C7H4NiO2S7 (C2/c), at 4 GPa | vdW-DF-cx | effective mass of electrons: 1.82 m₀